First-principles data

compound  symmetry  system  method  remark  result
InSI  I41/a, no. 88  -  HSE06 hybrid DFT  -  E_f -0.67 eV atom⁻¹
KCrSnS4  Pm, no. 6  -  r2SCAN meta-GGA  -  volume per atom 24.6 A^3/atom
Li5Ni2O2F5  I4/mmm  -  r2SCAN+U  without scattering by spins  κ_L along a at 300 K (BTE, r2SCAN+U) 8.03 W/(m·K); lattice contribution to the thermal conductivity along b at 300 K (Peierls–Boltzmann equation, r2SCAN with a Hubbard U correction) 8.03 W/(m·K); phonon thermal conductivity in the c direction at 300 K from the BTE with r2SCAN+U force constants 6.02 W/(m·K); phonon thermal conductivity κ_ph in the direction where it is highest, from the Boltzmann equation with r2SCAN+U at 300 K 8.03 W/(m·K); average lattice thermal conductivity of the isotopically pure crystal at 300 K (BTE, r2SCAN+U) 7.45 W/(m·K)
Na5Co3F12  P-62m, no. 189  -  Boltzmann equation in r2SCAN+U  without scattering by electrons or spins; metallic, and in good metals electrons carry most of the heat; the lattice part leaves out scattering by electrons, so may be too high  κ_L,max/κ_L,min (r2SCAN+U, 300 K) 2.52; smallest eigenvalue of the κ_lat tensor (r2SCAN+U, T = 300 K) 1.34 W/(m·K); average lattice thermal conductivity at 300 K from the Boltzmann transport equation with r2SCAN+U 2.03 W/(m·K)
BaZn2O3  Cmc21, no. 36  -  DFT (PBEsol)  -  magnetization M 0.00 μB/atom
DyPSe4  P-1  (001) surface  r2SCAN meta-GGA  -  surface formation energy 0.03 J m⁻²
ZrIrGe  Pnma  -  r2SCAN meta-GGA  -  spin polarization of the current (negative for minority spin) 0.00 %; smallest principal plasma frequency 2.58 eV; maximum plasma frequency over all directions 3.43 eV; product of bulk resistivity and electron mean free path 18.5 10⁻¹⁶ Ω m²; (ρλ)_min (best transport axis) 14.9 10⁻¹⁶ Ω m²; ρ_0λ along the worst transport axis 24.2 10⁻¹⁶ Ω m²
CuSi2P3  Cc, no. 9  -  r2SCAN meta-GGA  -  E_f -0.28 eV atom⁻¹
Al3Ge  Pm-3m  -  r2SCAN meta-GGA  -  bulk modulus K 81 GPa
InGeTe3  P-31m  -  Boltzmann equation in r2SCAN+rVV10  relaxed again to a c axis 7% shorter than its try's  Wigner coherence term as a fraction of the total lattice thermal conductivity at 300 K (r2SCAN, Boltzmann transport) 6.05 %; mean relative phonon linewidth at 300 K (BTE, r2SCAN) 2.78 %
K2MnCr2S6  C2/m  -  HSE06 hybrid DFT  -  computed bandgap 1.26 eV
CdGaSbS  Pmn21, no. 31  temperature: 300  Boltzmann equation in r2SCAN+rVV10  -  average lattice thermal conductivity at 300 K from the Boltzmann transport equation with r2SCAN 8.99 W/(m·K); lattice contribution to the thermal conductivity along the least conducting axis at 300 K, calculated by solving the BTE with the r²SCAN functional 7.51 W/(m·K); κ_L,max/κ_L,min at 300 K (r2SCAN, BTE) 1.42; mean relative phonon linewidth at 300 K (BTE, r2SCAN) 1.08 %; Wigner coherence term as a fraction of the total lattice thermal conductivity at 300 K (r2SCAN, Boltzmann transport) 0.58 %
FeIr4Al5  P4/mmm  -  Meep, on r2SCAN  -  extinction ratio of the wire-grid polariser at a wavelength of 193 nm 37.6 dB; transmittance of the wire-grid polariser at a wavelength of 193 nm 26 %
BaRhPb  Pnma  -  r2SCAN+rVV10  -  magnetization M 0.00 μB/atom
Ba2Lu2O5  Ima2  -  r2SCAN meta-GGA  -  high-frequency dielectric constant ε_∞ (r2SCAN) 3.78
Rb2Ti6O13  C2/m, no. 12  -  r2SCANh  without LO-TO splitting  highest phonon wavenumber at q = 0 (without LO–TO splitting) 921 cm^-1